First-principles data

Si(100)-(2×1), with one NH2 and one H on each dimer, and every NH2 on the same side of the row, etch step (*Si)2(*SiH)Si(NH2) + HF(g) → (*Si)(*SiH)SiF(NH2) + *SiH (HF breaking the Si-Si back bond), 1.18 nm² cell / transition-state theory on rev-vdW-DF2//r2SCAN+rVV10 (remark: r2SCAN+rVV10 missed its lab check on barriers) / log10 of the rate of crossing the barrier in s⁻¹ (from the gas at 1 Torr, per free site, 250 °C) -4.8 / log10 of the rate of crossing the barrier in s⁻¹ (from the gas at 1 Torr, per free site, 600 °C) -1.6 / log10 of the rate constant of crossing the barrier in s⁻¹ (from the adsorbed state, 25 °C) -12.8 / log10 of the rate constant of crossing the barrier in s⁻¹ (from the adsorbed state, 250 °C) -1.6 / log10 of the rate constant of crossing the barrier in s⁻¹ (from the adsorbed state, 600 °C) 4.5
Cp adsorbed on Mo(110) precovered with 10.7 O per nm², 1.12 nm² cell / r2SCAN+rVV10//rev-vdW-DF2 (remark: the same calculation in rev-vdW-DF2 missed its lab check on clean surfaces; the layer has a lower arrangement that the search missed) / formation energy (against CH4(g) and H2(g)) 4.69 eV / change in adsorption energy from the clean surface (positive if weaker) 0.66 eV